DFT results

| formula | space group | functional | mean distance from Ir to its 12 nearest neighbours [Å] |
|---|---|---|---|
| TiIr₂ | No. 12 | r²SCAN | 2.737 |